Simulation summary

At the GGA-PBE level, AlB2-type NbB2 (P6/mmm) shows a heat of formation of -0.73 eV per atom. As measured, it has a formation enthalpy of -60 kcal/mol (298 K).
At the BLYP level, IrPt intermetallic (P-6m2, #187) (remark: doubtful: it includes the strain energy of another functional's geometry) shows a heat of formation of 0.29 eV per atom.
According to GGA-PBE, PtCuAl4 (I422) (remark: doubtful: it includes the strain energy of another functional's geometry) has a heat of formation of -0.45 eV per atom.
At the LDA level, YCuAs2 (yttrium copper arsenide) (P4/nmm, #129) shows a heat of formation of -0.90 eV per atom.
According to LDA, CaNi2As2 (calcium nickel arsenide) (I4/mmm, #139) has a heat of formation of -0.75 eV per atom.
At the GGA-PBE level, HfMoSi (hafnium molybdenum silicide) (P3m1, #156) shows a heat of formation of -0.10 eV per atom.
According to PET-OMat-S (machine-learned potential), TiMoC (titanium molybdenum carbide) (P3m1, #156) has a heat of formation of -0.52 eV per atom.
At the LDA level, ordered Hf0.75Ti0.25H2 (I4/mmm, #139) shows a heat of formation of -0.77 eV per atom.
At the GGA-PBEsol level, ordered LiZnAs0.75P0.25 (P-43m, #215) shows a heat of formation of -0.51 eV per atom.
At the LDA level, LaPb3Te4 (Pm-3m) shows a heat of formation of -0.64 eV per atom.
At the PBE+D3(BJ) level, 2H-ZnS shows a heat of formation of -0.86 eV per atom. In experiments on ZnS (phase not stated), the formation enthalpy is -205.98 kJ/mol (298.15 K).
According to GGA-PBE, ZnO (F-43m) has a heat of formation of -1.41 eV per atom. Experiment gives ZnO (wurtzite, P63mc) a formation enthalpy of -83.17 kcal/mol.
According to PET-OMat-S (machine-learned potential), ordered In0.5Ga0.5N (R3m, #160) has a heat of formation of -0.17 eV per atom.
According to vdW-DF-cx, HfPtSi (hafnium platinum silicide) (F-43m, #216) has a heat of formation of -1.00 eV per atom.
According to GGA-PBEsol, BaCuSF (P4/nmm, #129) has a heat of formation of -2.11 eV per atom.
At the GGA-PBEsol level, TaSb2 (I4/mcm) shows a heat of formation of -0.11 eV per atom.
According to GGA-PBEsol, ordered Ga0.5Al0.5P (P3m1, #156) has a heat of formation of -0.48 eV per atom.
At the PET-OMat-S (machine-learned potential) level, NiRuAl2 intermetallic (P4/mmm, #123) shows a heat of formation of -0.69 eV per atom.
At the GGA-PBEsol level, AlTiC2 (aluminum titanium carbide) (R-3m, #166) shows a heat of formation of -0.13 eV per atom.
According to LDA, chalcopyrite CuGaTe2 has a heat of formation of -0.25 eV per atom. Experimentally, CuGaTe2 (I-42d) has a formation enthalpy of -168.2 kJ/mol.
At the PBEsol+SOC level, BaGaGeH (P3m1) (remark: doubtful: it includes the strain energy of another functional's geometry) shows a heat of formation of -0.57 eV per atom.
At the GGA-PBE level, B2 NiAl shows a heat of formation of -0.67 eV per atom. In experiments on it, the formation enthalpy is -28.3 kcal/mol, or -0.614 eV/atom (CsCl type, 298 K).
At the r²SCAN level, NiH (nickel hydride) (Fm-3m, #225) shows a heat of formation of -0.01 eV per atom. Measurements on NiH (Fm-3m) find a formation enthalpy of -4.4 kJ/mol.
At the r²SCAN level, In2GaAs2Sb (I-4m2) shows a heat of formation of -0.31 eV per atom.